Calculated properties

gas-phase conversion of Si(OCH<sub>3</sub>)<sub>4</sub> to SiI(OCH<sub>3</sub>)<sub>3</sub> via protonolysis by HI with release of CH<sub>3</sub>OH by ωB97M-V//ωB97X-D3(BJ) => Eckart tunneling factor at the highest transition state (100 °C) 1, Eckart tunneling factor at the highest transition state (200 °C) 1, Eckart tunneling factor at the highest transition state (300 °C) 1, Eckart tunneling factor at the highest transition state (400 °C) 1
the gas-phase ligand exchange MoO2(acac)2 + Al(CH3)2Cl → MoO2(acac)Cl + Al(acac)(CH3)2, acac: acetylacetonate by ωB97M-V//ωB97X-D3(BJ) => Eckart tunneling factor at the highest transition state (100 °C) 1, Eckart tunneling factor at the highest transition state (200 °C) 1, Eckart tunneling factor at the highest transition state (300 °C) 1, Eckart tunneling factor at the highest transition state (400 °C) 1
gas-phase ligand exchange Sc(MeCp)3 + AlCl3 → Sc(MeCp)2Cl + Al(MeCp)Cl2 by ωB97M-V//ωB97X-D3(BJ) => Eckart tunneling factor at the highest transition state (100 °C) 1, Eckart tunneling factor at the highest transition state (200 °C) 1, Eckart tunneling factor at the highest transition state (300 °C) 1, Eckart tunneling factor at the highest transition state (400 °C) 1
InCl<sub>3</sub> + Si<sub>2</sub>Cl<sub>6</sub> → In(SiCl<sub>3</sub>)Cl<sub>2</sub> + SiCl<sub>4</sub> (silylation, gas phase) by ωB97M-V//ωB97X-D3(BJ) => Eckart tunneling factor at the highest transition state (100 °C) 1, Eckart tunneling factor at the highest transition state (200 °C) 1, Eckart tunneling factor at the highest transition state (300 °C) 1, Eckart tunneling factor at the highest transition state (400 °C) 1
IrH(PF<sub>3</sub>)<sub>3</sub> + H<sub>2</sub>O → IrH<sub>2</sub>(OH)(PF<sub>3</sub>)<sub>3</sub> (gas phase, oxidative addition) by ωB97M-V//ωB97X-D3(BJ) => Eckart tunneling factor at the highest transition state (100 °C) 4.4, Eckart tunneling factor at the highest transition state (200 °C) 2.3, Eckart tunneling factor at the highest transition state (300 °C) 1.7, Eckart tunneling factor at the highest transition state (400 °C) 1.5
gas-phase conversion of Mo(CH<sub>2</sub>CHCH<sub>2</sub>)<sub>4</sub> to Mo(CH<sub>2</sub>CHCH<sub>2</sub>)<sub>3</sub>Cl via protonolysis by HCl with release of CH<sub>3</sub>CHCH<sub>2</sub> by ωB97M-V//ωB97X-D3(BJ) => Eckart tunneling factor at the highest transition state (100 °C) 2.4, Eckart tunneling factor at the highest transition state (200 °C) 1.7, Eckart tunneling factor at the highest transition state (300 °C) 1.4, Eckart tunneling factor at the highest transition state (400 °C) 1.3
the gas-phase protolysis TaH3Cp2 + HCl → TaH3CpCl + CpH by ωB97M-V//ωB97X-D3(BJ) => Eckart tunneling factor at the highest transition state (100 °C) 1, Eckart tunneling factor at the highest transition state (200 °C) 1, Eckart tunneling factor at the highest transition state (300 °C) 1, Eckart tunneling factor at the highest transition state (400 °C) 1
bimolecular gas-phase exchange SiCl(CH<sub>2</sub>CH<sub>3</sub>)<sub>2</sub>(CH<sub>3</sub>) + Zn(C<sub>2</sub>H<sub>5</sub>)<sub>2</sub> → SiCl(CH<sub>2</sub>CH<sub>3</sub>)<sub>3</sub> + Zn(C<sub>2</sub>H<sub>5</sub>)(CH<sub>3</sub>) by ωB97M-V//ωB97X-D3(BJ) => Eckart tunneling factor at the highest transition state (100 °C) 1, Eckart tunneling factor at the highest transition state (200 °C) 1, Eckart tunneling factor at the highest transition state (300 °C) 1, Eckart tunneling factor at the highest transition state (400 °C) 1
the gas-phase ligand exchange Si(CH2CH3)3(CH3) + Zn(C2H5)2 → Si(CH2CH3)4 + Zn(C2H5)(CH3) by ωB97M-V//ωB97X-D3(BJ) => Eckart tunneling factor at the highest transition state (100 °C) 1, Eckart tunneling factor at the highest transition state (200 °C) 1, Eckart tunneling factor at the highest transition state (300 °C) 1, Eckart tunneling factor at the highest transition state (400 °C) 1
insertion reaction SiF<sub>4</sub> + GeH<sub>2</sub> → GeH<sub>2</sub>FSiF<sub>3</sub> in the gas phase by ωB97M-V//ωB97X-D3(BJ) => Eckart tunneling factor at the highest transition state (100 °C) 1, Eckart tunneling factor at the highest transition state (200 °C) 1, Eckart tunneling factor at the highest transition state (300 °C) 1, Eckart tunneling factor at the highest transition state (400 °C) 1
the gas-phase ligand exchange Sn(CH3)Cl3 + Al(CH3)3 → Sn(CH3)2Cl2 + Al(CH3)2Cl by ωB97M-V//ωB97X-D3(BJ) => Eckart tunneling factor at the highest transition state (100 °C) 1, Eckart tunneling factor at the highest transition state (200 °C) 1, Eckart tunneling factor at the highest transition state (300 °C) 1, Eckart tunneling factor at the highest transition state (400 °C) 1
gas-phase ligand exchange TaH3Cp2 + AlCl3 → TaH2Cp2Cl + AlHCl2 by ωB97M-V//ωB97X-D3(BJ) => Eckart tunneling factor at the highest transition state (100 °C) 1, Eckart tunneling factor at the highest transition state (200 °C) 1, Eckart tunneling factor at the highest transition state (300 °C) 1, Eckart tunneling factor at the highest transition state (400 °C) 1
bimolecular gas-phase exchange WCl<sub>6</sub> + GeH<sub>4</sub> → WHCl<sub>5</sub> + GeH<sub>3</sub>Cl by ωB97M-V//ωB97X-D3(BJ) => Eckart tunneling factor at the highest transition state (100 °C) 1, Eckart tunneling factor at the highest transition state (200 °C) 1, Eckart tunneling factor at the highest transition state (300 °C) 1, Eckart tunneling factor at the highest transition state (400 °C) 1
gas-phase reaction SiH<sub>2</sub>I<sub>2</sub> + Si(CH<sub>3</sub>)<sub>3</sub>(N(CH<sub>3</sub>)<sub>2</sub>) → SiH<sub>2</sub>IN(CH<sub>3</sub>)<sub>2</sub> + SiI(CH<sub>3</sub>)<sub>3</sub> by ωB97M-V//ωB97X-D3(BJ) => Eckart tunneling factor at the highest transition state (100 °C) 1, Eckart tunneling factor at the highest transition state (200 °C) 1, Eckart tunneling factor at the highest transition state (300 °C) 1, Eckart tunneling factor at the highest transition state (400 °C) 1
gas-phase abstraction Rh(EtCp)(CO)2 + O → Rh(cyclo[C(CHCH3)CHCHCHCH])(CO)2 + OH by ωB97M-V//ωB97X-D3(BJ) => Eckart tunneling factor at the highest transition state (100 °C) 1, Eckart tunneling factor at the highest transition state (200 °C) 1, Eckart tunneling factor at the highest transition state (300 °C) 1, Eckart tunneling factor at the highest transition state (400 °C) 1
gas-phase protolysis Al(CH<sub>3</sub>CH(CH<sub>3</sub>)O)(CH<sub>3</sub>)<sub>2</sub> + PH<sub>3</sub> → Al(CH<sub>3</sub>)<sub>2</sub>(PH<sub>2</sub>) + CH<sub>3</sub>CH(CH<sub>3</sub>)OH by ωB97M-V//ωB97X-D3(BJ) => Eckart tunneling factor at the highest transition state (100 °C) 1, Eckart tunneling factor at the highest transition state (200 °C) 1, Eckart tunneling factor at the highest transition state (300 °C) 1, Eckart tunneling factor at the highest transition state (400 °C) 1